Simulation summary

Within PET-OMAD-S (machine-learned potential), orthorhombic ZrNbWAl9 (Fmm2) is found to have an average volume per atom of 15.8 Å³/atom. Within PET-OMat-S (machine-learned potential), SrAg2Te2 (P-3m1) (remark: without LO-TO splitting) is found to have a highest Γ-point phonon frequency of 124 1/cm.